Computed values

an isolated system of one neutral arsenic atom and one neutral tantalum atom (lowest-lying state found, central collision (b = 0), energy in the centre-of-mass frame) was studied in scalar-relativistic r2SCAN (remark: not checked against measurements), where its distance of closest approach (at 300 eV) equals 0.896 Å, its distance of closest approach (at 1000 eV) equals 0.667 Å and its distance of closest approach (at 3000 eV) equals 0.4919 Å.

an isolated system of one neutral phosphorus atom and one neutral cesium atom (lowest-lying state found, central collision (b = 0), energy in the centre-of-mass frame) was studied in scalar-relativistic PBE0 (remark: not checked against measurements), where its distance of closest approach (at 1 eV) equals 2.148 Å, its distance of closest approach (at 3 eV) equals 1.950 Å, its distance of closest approach (at 10 eV) equals 1.694 Å, its distance of closest approach (at 30 eV) equals 1.438 Å, its distance of closest approach (at 100 eV) equals 1.130 Å and its distance of closest approach (at 300 eV) equals 0.832 Å.

an isolated system of one neutral scandium atom and one neutral cesium atom (lowest-lying state found, central collision (b = 0), energy in the centre-of-mass frame) was studied in scalar-relativistic Hartree-Fock (remark: not checked against measurements), where its distance of closest approach (at 3000 eV) equals 0.4272 Å.

an isolated pair of neutral Rb and Cs atoms (lowest electronic state found, head-on collision, by centre-of-mass energy) was studied in scalar-relativistic CCSD(T) (remark: not checked against measurements), where its distance of closest approach (at 1000 eV) equals 0.704 Å and its distance of closest approach (at 3000 eV) equals 0.4943 Å.